DFT results

Q: What does PBEsol give for the (010) facet of VNbSb4 (Cm, no. 8) (7.2 Å film)?
A: The mean density of states in a window of roughly ±0.2 eV centred on EF is 0.695 states/eV per atom.

Q: What does TM give for a slab model of the (100) surface of RhFe5 (about 13 Å thick, with Os for the outermost Fe)?
A: The mean density of states in a window of roughly ±0.2 eV centred on EF is 0.989 states/eV per atom, the DOS spin polarization near EF is 3.76 % and the maximum spin magnetic moment on a single atom is 2.618 μB.

Task: estimate the HSE06 result for the (110) facet of ZnRu3Si2 (P4/mmm, no. 123) (8.2 Å film).
Answer: mean density of states in a window of roughly ±0.2 eV centred on EF 0.335 states/eV per atom

Task: estimate the PBEsol result for Pd3Ir2 (R-3m, no. 166).
Answer: mean density of states in a window of roughly ±0.2 eV centred on EF 1.273 states/eV per atom, isotropic shear modulus μ (Hill approximation) 111.8 GPa, E_Hill 293.9 GPa, elastic stiffness coefficient c11 460.9 GPa, elastic stiffness coefficient c12 195.9 GPa and elastic stiffness coefficient c13 157.6 GPa

Task: estimate the BLYP result for the (001) facet of Al3Ag4 (I4/mmm, no. 139) (13.9 Å film).
Answer: mean density of states in a window of roughly ±0.2 eV centred on EF 0.477 states/eV per atom

Task: estimate the r²SCAN result for the (110) surface of full-Heusler HfNi2Sn (Fm-3m) (11.0 Å film).
Answer: mean density of states in a window of roughly ±0.2 eV centred on EF 0.686 states/eV per atom

Q: What does rMS-RPBEl give for Ge2C (I4_1/amd, no. 141)?
A: The mean density of states in a window of roughly ±0.2 eV centred on EF is 0.114 states/eV per atom.

Task: estimate the PBEsol result for a slab model of the (100) surface of Pd3W (about 9 Å thick ({0001} on the underlying hexagonal axes), with Ni for the outermost Pd).
Answer: mean density of states in a window of roughly ±0.2 eV centred on EF 0.933 states/eV per atom

Task: estimate the r²SCAN result for the (10-10) facet of Rh2BaSb (R-3m, no. 166) (6.5 Å film) (remark: doubtful).
Answer: mean density of states in a window of roughly ±0.2 eV centred on EF 0.875 states/eV per atom

Task: estimate the PBEsol result for the (11-20) facet of indium metal (P6_3/m, no. 176) (8.8 Å film) (remark: doubtful).
Answer: mean density of states in a window of roughly ±0.2 eV centred on EF 0.434 states/eV per atom

Q: What does HLE17 give for the (100) facet of CrMo3C4 (Imm2, no. 44) (4.3 Å film)?
A: The mean density of states in a window of roughly ±0.2 eV centred on EF is 0.626 states/eV per atom.

Task: estimate the r²SCAN result for the (010) surface of La3Rh2In3 (C2/m) (11.9 Å film).
Answer: mean density of states in a window of roughly ±0.2 eV centred on EF 0.690 states/eV per atom

Task: estimate the PBEsol result for the (11-20) facet of Sn2HfSc3C2 (P3m1, no. 156) (8.3 Å film).
Answer: mean density of states in a window of roughly ±0.2 eV centred on EF 0.507 states/eV per atom

Task: estimate the r²SCAN result for the (100) surface of SrIr2Si2 (I4/mmm) (12.3 Å film).
Answer: mean density of states in a window of roughly ±0.2 eV centred on EF 0.463 states/eV per atom

Task: estimate the vdW-DF result for the (100) facet of Mo4W2Ta2Ti (C2/m, no. 12) (6.4 Å film).
Answer: mean density of states in a window of roughly ±0.2 eV centred on EF 0.922 states/eV per atom

Q: What does PBEsol give for Rh5Sn (Cmmm)?
A: The mean density of states in a window of roughly ±0.2 eV centred on EF is 1.207 states/eV per atom, the isotropic shear modulus μ (Hill approximation) is 108.5 GPa, the E_Hill is 284.2 GPa, the ν (Hill average) is 0.310, the vL (polycrystal) is 5.696 km/s and the shear sound speed (polycrystalline) is 2.987 km/s.

Q: What does r2SCAN+SOC give for the (100) facet of Ga4Ba (I4/mmm, no. 139) (6.8 Å film)?
A: The mean density of states in a window of roughly ±0.2 eV centred on EF is 0.531 states/eV per atom.

Task: estimate the HSE06 result for the (110) surface of Heusler ScCu2Ga (Fm-3m) (8.6 Å film).
Answer: mean density of states in a window of roughly ±0.2 eV centred on EF 0.377 states/eV per atom

Task: estimate the HSE06 result for Y3CBi (P6_3/mmc, no. 194).
Answer: mean density of states in a window of roughly ±0.2 eV centred on EF 0.845 states/eV per atom

Q: What does HSE06 give for the (001) facet of vanadium monoboride (Pnma, no. 62) (8.5 Å film)?
A: The mean density of states in a window of roughly ±0.2 eV centred on EF is 0.320 states/eV per atom.

Q: What does optB86b-vdW give for the (001) facet of MoHfGe (Pnma, no. 62) (16.5 Å film)?
A: The mean density of states in a window of roughly ±0.2 eV centred on EF is 0.524 states/eV per atom.

Task: estimate the r²SCAN result for the (110) facet of AgPd2Sb (Fm-3m, no. 225) (11.4 Å film).
Answer: mean density of states in a window of roughly ±0.2 eV centred on EF 0.496 states/eV per atom

Q: What does HSE06 give for the (100) facet of IrNb (Pmma, no. 51) (6.8 Å film)?
A: The mean density of states in a window of roughly ±0.2 eV centred on EF is 0.887 states/eV per atom.

Task: estimate the r²SCAN result for the (001) surface of LiLaGe2 (Pnma) (16.2 Å film).
Answer: mean density of states in a window of roughly ±0.2 eV centred on EF 0.228 states/eV per atom